{"formula": "amorphous Ga-Zn oxide (Ga:Zn = 2:1)", "case": "Ga atom (with a share of the trapped electrons; neighbours O at 1.88, 1.89 and 1.92 Å; nearest metal Ga at 2.41 Å; 4.38 Å from the defect) at interstitial H (charge -1; as a hydroxyl; nearest metals Ga at 2.5 Å, Ga at 2.5 Å, Zn at 2.9 Å, Ga at 3.0 Å and Ga at 3.2 Å)", "xc": "r2SCAN", "remark": "a learned potential made the glass; metals trap two of the electrons, and in HSE06 such forms are almost never as stable as charge +1; includes a lasting rearrangement of the glass", "number of s electrons gained within the atom's sphere on introducing the defect": 0.10}
{"formula": "In-Ga-Zn oxide (amorphous, 2:2:1 metal atomic ratio)", "case": "In atom (with a share of the trapped electrons; neighbours O at 2.15, 2.17 and 2.36 Å; nearest metal Ga at 2.69 Å; 3.96 Å from the defect) at interstitial H (charge -1; as a hydroxyl; nearest metals Zn at 2.5 Å, Ga at 2.5 Å, In at 2.7 Å, Ga at 2.8 Å and Ga at 2.8 Å)", "xc": "r2SCAN", "remark": "a learned potential made the glass; metals trap two of the electrons, and in HSE06 such forms are almost never as stable as charge +1", "number of s electrons gained within the atom's sphere on introducing the defect": 0.21}
{"formula": "In-Ga-Zn oxide (amorphous, 1:1:4 metal atomic ratio)", "case": "Zn atom (with a share of the trapped electrons; neighbours O at 1.98, 2.01 and 2.09 Å; nearest metal Zn at 2.57 Å; 4.43 Å from the defect) at interstitial H (charge -1; as a hydroxyl; nearest metals Zn at 2.5 Å, Zn at 2.5 Å, Zn at 2.5 Å, Zn at 2.6 Å and Zn at 3.1 Å)", "xc": "r2SCAN", "remark": "a learned potential made the glass; metals trap two of the electrons, and in HSE06 such forms are almost never as stable as charge +1", "number of s electrons gained within the atom's sphere on introducing the defect": 0.07}
{"formula": "non-crystalline InGaZnO₄ formed by cooling at 270 kelvin per picosecond", "case": "Zn atom (with a share of the trapped electrons; neighbours O at 1.84 and 1.98 Å; nearest metal Ga at 2.45 Å; 1.33 Å from the defect) at an O vacancy (charge 0; the missing O was bonded to 1 In, 1 Ga and 1 Zn; nearest metals Zn at 1.3 Å, Ga at 2.0 Å, In at 2.4 Å, Ga at 3.2 Å and Ga at 3.5 Å)", "xc": "r2SCAN", "remark": "a learned potential made the glass", "number of s electrons gained within the atom's sphere on introducing the defect": 0.07}
{"formula": "In-Ga-Zn oxide (amorphous, 2:1:2 metal atomic ratio)", "case": "Ga atom (with a share of the trapped electrons; neighbours O at 1.88, 1.97, 2.16 and 2.35 Å; nearest metal Zn at 2.65 Å; 1.62 Å from the defect) at an O vacancy (charge 0; the missing O was bonded to 1 In, 1 Ga and 1 Zn; nearest metals Ga at 1.6 Å, Zn at 1.6 Å, In at 2.0 Å, In at 3.5 Å and Ga at 3.6 Å)", "xc": "r2SCAN", "remark": "a learned potential made the glass", "number of s electrons gained within the atom's sphere on introducing the defect": 0.10}
{"formula": "amorphous indium-gallium oxide (2:1 In:Ga)", "case": "In atom (with a share of the trapped electrons; neighbours O at 2.10, 2.15, 2.25 and 2.27 Å; nearest metal Ga at 2.60 Å; 4.53 Å from the defect) at interstitial H (charge -1; as a hydroxyl; nearest metals Ga at 2.4 Å, In at 2.7 Å, In at 2.8 Å, In at 2.8 Å and In at 3.2 Å)", "xc": "r2SCAN", "remark": "a learned potential made the glass; it may ionize in a larger cell; metals trap two of the electrons, and in HSE06 such forms are almost never as stable as charge +1", "number of s electrons gained within the atom's sphere on introducing the defect": 0.10}
{"formula": "amorphous indium-zinc oxide (1:1 In:Zn)", "case": "In atom (with a share of the trapped electrons; neighbours O at 2.05, 2.18 and 2.22 Å; nearest metal In at 2.95 Å; 3.88 Å from the defect) at interstitial H (charge -1; as a hydroxyl; nearest metals In at 2.6 Å, In at 2.6 Å, Zn at 2.7 Å, In at 2.7 Å and In at 2.9 Å)", "xc": "r2SCAN", "remark": "a learned potential made the glass; it may ionize in a larger cell; metals trap two of the electrons, and in HSE06 such forms are almost never as stable as charge +1", "number of s electrons gained within the atom's sphere on introducing the defect": 0.16}
{"formula": "In-Ga-Zn oxide (amorphous, 1:2:1 metal atomic ratio)", "case": "Zn atom (with a share of the trapped electrons; neighbours O at 1.95, 1.99 and 2.07 Å; nearest metal In at 2.67 Å; 1.75 Å from the defect) at an O vacancy holding one H (charge -1; as H on metal; the missing O was bonded to 3 Ga; nearest metals In at 1.6 Å, Zn at 1.7 Å, In at 2.6 Å, Ga at 2.7 Å and Zn at 3.9 Å)", "xc": "r2SCAN", "remark": "a learned potential made the glass; metals trap two of the electrons, and in HSE06 such forms are almost never as stable as charge +1", "number of s electrons gained within the atom's sphere on introducing the defect": 0.05}
{"formula": "Ga₂O₃ with an amorphous structure", "case": "Ga atom (with a share of the trapped electrons; neighbours O at 1.94, 1.96, 2.00 and 2.28 Å; nearest metal Ga at 2.54 Å; 1.53 Å from the defect) at an O vacancy (charge 0; the missing O was bonded to 3 Ga; nearest metals Ga at 1.5 Å, Ga at 1.7 Å, Ga at 2.0 Å, Ga at 2.8 Å and Ga at 3.1 Å)", "xc": "r2SCAN", "remark": "a learned potential made the glass", "number of s electrons gained within the atom's sphere on introducing the defect": 0.12}
{"formula": "In-Ga-Zn oxide (amorphous, 2:1:1 metal atomic ratio)", "case": "In atom (with a share of the trapped electrons; neighbours O at 2.07, 2.11 and 2.20 Å; nearest metal Zn at 2.63 Å; 4.41 Å from the defect) at interstitial H (charge -1; as a hydroxyl; nearest metals In at 2.5 Å, Zn at 2.6 Å, Ga at 2.6 Å, In at 2.6 Å and In at 3.0 Å)", "xc": "r2SCAN", "remark": "a learned potential made the glass; it may ionize in a larger cell; metals trap two of the electrons, and in HSE06 such forms are almost never as stable as charge +1; includes a lasting rearrangement of the glass", "number of s electrons gained within the atom's sphere on introducing the defect": 0.17}
{"formula": "amorphous In-Ga-Zn oxide (In:Ga:Zn = 5:1:6)", "case": "Zn atom (with a share of the trapped electrons; neighbours O at 1.91, 2.00 and 2.04 Å; nearest metal In at 2.65 Å; 2.9 Å from the defect) at interstitial H (charge -1; as a hydroxyl; nearest metals Zn at 2.5 Å, In at 2.6 Å, In at 2.6 Å, Ga at 2.7 Å and Zn at 2.9 Å)", "xc": "r2SCAN", "remark": "a learned potential made the glass; it may ionize in a larger cell; metals trap two of the electrons, and in HSE06 such forms are almost never as stable as charge +1", "number of s electrons gained within the atom's sphere on introducing the defect": 0.05}
{"formula": "In-Ga-Zn oxide (amorphous, 1:3:2 metal atomic ratio)", "case": "Ga atom (with a share of the trapped electrons; neighbours O at 1.82, 1.86 and 1.90 Å; nearest metal In at 2.60 Å; 3.54 Å from the defect) at an O vacancy holding one H (charge -1; as H on metal; the missing O was bonded to 1 In, 1 Ga and 1 Zn; nearest metals Zn at 1.8 Å, In at 2.3 Å, Ga at 2.8 Å, Zn at 3.2 Å and Ga at 3.5 Å)", "xc": "r2SCAN", "remark": "a learned potential made the glass; metals trap two of the electrons, and in HSE06 such forms are almost never as stable as charge +1; includes a lasting rearrangement of the glass", "number of s electrons gained within the atom's sphere on introducing the defect": 0.08}